When an ultrathin sheet of ZrSnTe₄ (strained +1.6% along both in-plane axes) is calculated with DFT (PBEsol) (remark: doubtful), the electronic density of states near the Fermi level (within about 0.2 eV) is 0.333 states/eV per atom.